Calculated properties

reaction Hf(cyclo[CCHCHCHCH])Cp(NH)Cl* → HfCp(NH)Cl* + cyclo[CCHCHCHCH]* on Hf/N-terminated HfN(100)
functional: rev-vdW-DF2
remark: DFT didn't follow the whole path
length of the breaking Hf-C bond in the transition state: 4.14 Å
absolute value of the transition-state imaginary frequency, frozen slab: 49 cm^-1
net Bader charge of the adsorbate at the transition state: -1.83 e
ZPE difference between transition state and initial state: -0.05 eV